crystal  case  functional  remark  estimated residual outward kinetic energy of Mo after escape, for a recoil energy of 7.291 eV [eV]  estimated residual outward kinetic energy of Mo after escape, for a recoil energy of 7.909 eV [eV]  estimated residual outward kinetic energy of Mo after escape, for a recoil energy of 10.32 eV [eV]
initially clean Mo(100) surface with F at a coverage of 2.5 × 10¹⁴ cm⁻²  recoil ejection of Mo from the surface, 0 K, 0.79 nm² cell, Mo kicked outward along the normal, 9 Mo-Mo and 1 Mo-F bonds to the surface, 1.70 Å below the topmost atom  r2SCAN molecular dynamics  not checked against measurements  0.15  0.70  2.83